Vanadium at the silicon position in zinc-blende Si0.5Ge0.5 (an ordered alloy, charge -1, spin 1, about Td symmetry, nucleus: V with 4 Ge at 2.47 Å, part of the defect and with the most spin) was studied in hybrid DFT (HSE06) (remark: transition-metal guests' couplings missed their lab check; the orbital term is left out, and may be large), where its principal ⁵¹V hyperfine value (smallest in size) equals -40.3 MHz, its principal ⁵¹V hyperfine value (middle in size) equals -40.3 MHz, its principal ⁵¹V hyperfine value (largest in size) equals -40.3 MHz and its core-polarization part of the isotropic ⁵¹V hyperfine coupling equals -279 MHz.